First-principles data

Compound; Space group; System; Method; Result
ordered PbHg0.5Zn0.5Se2; No. 47; -; LDA; electronic density of states near the Fermi level (within about 0.2 eV) 0.332 states/eV per atom
SrNiPdSn intermetallic; No. 187; -; BEEF-vdW; electronic density of states near the Fermi level (within about 0.2 eV) 0.602 states/eV per atom
W8Pt intermetallic; No. 139; at 16 gigapascals; LAK; electronic density of states near the Fermi level (within about 0.2 eV) 0.668 states/eV per atom
TiCo2Al intermetallic; No. 225; in the TiPt2Al lattice; PBEsol; "electronic density of states near the Fermi level (within about 0.2 eV) 0.453 states/eV per atom; Fermi velocity averaged over the Fermi surface 3.304 10⁵ m/s; spin polarization near the Fermi level 78.90 %; largest single-site spin moment (m_max) 0.749 μ_B"